Simulation summary

Calculations on gaseous SiMeI2 (name: diiodo(methyl)silicon) with G0W0@ωB97X-D3(BJ)//ωB97X-D3(BJ) (remark: not checked against measurements) yield a binding energy of occupied level 13 (counted from the highest, with levels of like energy grouped) of 15.6 eV, a binding energy of occupied level 14 (counted from the highest, with levels of like energy grouped) of 16.1 eV, a binding energy of occupied level 15 (counted from the highest, with levels of like energy grouped) of 21.1 eV, a binding energy of occupied level 16 (counted from the highest, with levels of like energy grouped) of 21.9 eV, a binding energy of occupied level 17 (counted from the highest, with levels of like energy grouped) of 23.0 eV and a binding energy of occupied level 18 (counted from the highest, with levels of like energy grouped) of 23.1 eV.
Calculations on a •As≡Ga2Al dangling bond with an added H, near the Al2O3/GaAs(001) interface with As termination (1.0 Å inside GaAs from interface 2, where its bottom As-terminated (001) surface meets Al2O3) with r2SCAN meta-GGA (remark: one site in one model; a lower structure may be missing; leaves out a rebonding of the stack that the other functionals include; not checked against measurements) yield a binding energy (positive if bound) relative to interstitial H 7.3 Å into the GaAs (Fermi level at the VBM of GaAs) of 0.21 eV, a binding energy (positive if bound) relative to interstitial H 7.3 Å into the GaAs (Fermi level at mid-gap of GaAs) of 1.06 eV and a binding energy (positive if bound) relative to interstitial H 7.3 Å into the GaAs (Fermi level at the CBM of GaAs) of 1.31 eV.
With HSE06 hybrid DFT, we obtain for interstitial O near the interface of amorphous Al2O3 on amorphous InGaZnO4 (0.9 Å into the amorphous Al2O3 from interface 2, bonded to 2 O at charge +2, bonded to 3 Al at charge -2) (remark: one site in one model) a net spin moment (charge state 0) of 0.00 μB, a length of the O atom's shortest bond, to Al (charge state 0) of 1.761 Å and an intrinsic atomic orbital (IAO) charge of the O atom (charge state 0) of -0.85 e.
Calculations on an O atom (bonded to 3 Ga and 1 Zn at 1.95 to 2.09 Å) in non-crystalline Ga-Zn oxide of metal composition Ga:Zn = 2:1 (quenched structure 5, no defects) with r2SCAN meta-GGA (remark: such values missed their lab check; a learned potential made the glass) yield a quadrupole coupling C_Q of ¹⁷O of 1.92 MHz and a field-gradient asymmetry η of 0.48.
With rev-vdW-DF2, we obtain for an antiparallel-stacked bilayer of ZnCl2 in the CdI2 structure on GaS, AbbA AcB configuration (stacking written from the bottom layer up, anion sites capitalized, lattice mismatch fully accommodated by strain) (remark: not checked against measurements) an energy relative to AbbA BaC stacking of 51.64 meV per unit cell, an interlayer spacing between the facing atomic planes of 3.673 Å and an electrostatic potential step (vacuum above minus below) of 32.6 mV.
With PBE0-D3(BJ)/SMD//B3LYP-D4, we obtain for aqueous-phase Si–C bond cleavage by H2O in a Si(OH)3-CH3 cluster model of low-k organosilicate glass (without additional explicit water molecules, etchant 1 mol L⁻¹, direct path (no adduct)) (remark: this method missed its lab check) a Gibbs energy of the reactant complex relative to the separated reactants (25 °C) of 6.7 kJ/mol, a Gibbs energy of the transition state relative to the separated reactants (Si-O forms, Si-C breaks and H transfer, 25 °C) of 202.5 kJ/mol and a Gibbs energy of the product complex relative to the separated reactants (25 °C) of -72.0 kJ/mol.
Calculations on a defect pair of an O vacancy defect and Zn replacing Ga in monoclinic Ga2O3 (charge-state-specific ground-state geometry) with HSE06 hybrid DFT (remark: its two charges lie on unlike sites or axes; not checked against measurements) yield a transition level above the valence band top at a hydrostatic volume change of -1.5% (+1/-1) of 3.129 eV, a transition level above the valence band top at a hydrostatic volume change of +1.5% (+1/-1) of 3.201 eV, a transition level above the valence band top at -2% biaxial strain in the (001) plane (+1/-1) of 3.060 eV, a transition level above the valence band top at +2% biaxial strain in the (001) plane (+1/-1) of 3.163 eV, a transition level above the valence band top at -1% strain under uniaxial stress along [100] (+1/-1) of 3.201 eV and a transition level above the valence band top at +1% strain under uniaxial stress along [100] (+1/-1) of 3.128 eV.
With PBEsol on HSE06 geometries, we obtain for a defect pair of a La vacancy defect and F replacing O in hexagonal La2O3 (charge -3, spin 1/2, on the O site with 4 La at a mean 2.39 Å, about Cs symmetry, nucleus: La with 6 O at 2.38 to 2.73 Å and 1 F at 2.48 Å, with the most spin, mean of 2 alike) a net spin on the atom (in its Voronoi cell) of 0.077 electrons.